Relaxed structures from a DFT study of the aqueous cleavage of the W-O bond of WO2(OH)-OWO2OH (a cluster model of WO3) by water; 3 further explicit waters, hydrolysis

They can include metastable forms and fragments. Learned potentials proposed many of the starting structures.

The products' complex (10 H, 11 O and 2 W atoms, singlet), relaxed in B3LYP-D4 in a continuum of water:
23
pbc="F F F"
O -0.697 -1.697 -2.431
W 1.088 -2.183 -2.25
O 1.388 -3.663 -3.099
O 2.197 -0.833 -2.928
O 1.439 -2.397 -0.551
W 0.101 1.652 -0.312
O -0.576 3.121 -0.931
O 1.325 1.207 -1.477
O -1.23 0.331 -0.935
O -1.272 -0.668 2.669
O -1.505 1.664 1.344
O 0.813 -0.167 0.958
O 1.14 2.501 1.081
H 2.048 0.029 -2.438
H -2.111 0.357 -0.531
H -1.164 -0.691 3.634
H -0.987 -0.913 -1.841
H -1.9 -1.378 2.458
H -1.402 2.414 1.954
H 0.154 -0.473 1.625
H 1.05 -0.963 0.426
H 1.634 1.901 1.663
H -1.533 0.85 1.912

The products' complex (10 H, 11 O and 2 W atoms, singlet), relaxed in B3LYP-D4 in a continuum of water:
23
pbc="F F F"
O 0.318 3.489 -0.899
W -0.388 1.943 -0.57
O 0.273 0.882 -1.791
O -1.686 0.142 0.146
O -1.387 2.81 1.337
W 0.805 -2.744 -0.37
O 2.395 -3.537 0.365
O 0.084 -4.189 -0.999
O -0.341 -2.15 0.811
O 2.091 -0.975 0.44
O -2.133 2.385 -1.279
O 0.826 -1.705 -1.938
O 0.78 1.282 0.853
H -2.335 0.329 0.842
H 2.888 -0.763 -0.07
H 1.614 -0.111 0.597
H -2.266 3.192 1.169
H -1.499 2.213 2.097
H -2.815 1.696 -1.253
H -1.193 -0.667 0.435
H 0.672 -0.718 -1.882
H 2.492 -4.494 0.23
H 0.805 1.69 1.732

The reactants' complex (10 H, 11 O and 2 W atoms, singlet), relaxed in B3LYP-D4 in a continuum of water:
23
pbc="F F F"
O 0.857 3.006 -1.548
W -0.399 1.886 -1.111
O -1.042 1.339 -2.632
O -1.973 0.563 -0.011
O 0.669 0.339 -0.689
W 1.635 -0.867 0.422
O 3.271 -0.43 0.061
O 1.991 -2.685 0.989
O 1.305 -0.079 1.951
O 0.107 2.276 1.153
O -1.732 3.214 -0.626
O -0.643 -1.723 0.651
O 1.33 -2.034 -1.55
H -1.582 -0.298 0.278
H 1.197 -2.995 -1.498
H 0.505 1.5 1.617
H -0.65 2.559 1.689
H -0.874 -2.443 0.038
H -2.661 2.94 -0.567
H -2.368 0.957 0.783
H -0.851 -2.058 1.54
H 1.259 -3.28 1.21
H 0.649 -1.687 -2.15
